{"compound": "S2Se4Sn2Ti", "space_group": "P-3m1", "system": "I_Se (next to 3 Ti), site fraction 1/16", "method": "r2SCAN+rVV10", "remark": "doubtful", "substitution energy [eV]": -0.21}